DFT results

1. tetragonal Al2Cu (space group I4/mmm), uniaxial [100] strain of -1%: EAM (force field) energy relative to the unstrained cell 0.881 meV/atom, uniaxial stress, positive in tension -2.131 GPa
2. ordered TlCl0.5I0.5, 2D form, biaxial strain ε_∥ = +1.5%: PET-OMAD-S (machine-learned potential) energy relative to the unstrained cell 2.375 meV/atom, mean in-plane stress, positive in tension 0.444 N/m
3. ZnAl2O4 spinel (space group Fd-3m), -1.6% biaxial strain parallel to (001): rigid-ion Morse (force field) energy relative to the unstrained cell 3.595 meV/atom, mean in-plane stress, positive in tension -3.952 GPa
4. MgZn2O3 (space group Imm2), +2.4% uniaxial strain along [001], other dimensions held: vdW-DF2 energy relative to the unstrained cell 3.039 meV/atom, uniaxial stress, positive in tension 3.103 GPa
5. orthorhombic Zr2NbRu3Si3 (space group Amm2), uniaxial [010] strain of -3%: PET-OMAD-S (machine-learned potential) energy relative to the unstrained cell 10.36 meV/atom, uniaxial stress, positive in tension -7.470 GPa
6. trigonal ordered CuGa0.5Al0.5O2 (space group P-3m1), +1% biaxial strain parallel to (0001): GGA-PBE energy relative to the unstrained cell 1.941 meV/atom, mean in-plane stress, positive in tension 2.799 GPa
7. monoclinic CSi7 (space group Cm), (001) biaxial strain, ε_∥ = +1.5%, ε_⊥ = 0: Tersoff (force field) energy relative to the unstrained cell 5.949 meV/atom, mean in-plane stress, positive in tension 3.614 GPa
8. monoclinic AlGaHfMoO8 (space group Cm), -1.2% biaxial strain parallel to (010): r²SCAN energy relative to the unstrained cell 4.144 meV/atom, mean in-plane stress, positive in tension -4.362 GPa
9. tetragonal Ca4PBiO (space group I4mm), +1% biaxial strain parallel to (100): GGA-PBE energy relative to the unstrained cell 1.546 meV/atom, mean in-plane stress, positive in tension 0.978 GPa
10. monoclinic ordered NiSi0.25Ge0.75 (space group P21/m), -0.8% biaxial strain parallel to (010): PET-OMat-S (machine-learned potential) energy relative to the unstrained cell 0.392 meV/atom, mean in-plane stress, positive in tension -0.616 GPa
11. ordered GaTe0.5Se0.5, 2D form, +2% uniaxial strain along the shortest lattice vector, other dimensions fixed: GGA-PBE energy relative to the unstrained cell 2.309 meV/atom, uniaxial stress, positive in tension 1.154 N/m
12. monoclinic Fe3CoNi8 (space group P2/m), uniaxial [001] strain of +2.25%: MACE-MPA-0 (machine-learned potential) energy relative to the unstrained cell 3.853 meV/atom, uniaxial stress, positive in tension 4.832 GPa